First-principles data

SnGeSeTe in Pm, neutral missing Se atom (v<sub>Se</sub>) (next to 3 Ge), 32-atom simulation cell, with respect to the elemental phases / rVV10 / formation energy E<sub>f</sub> 2.08 eV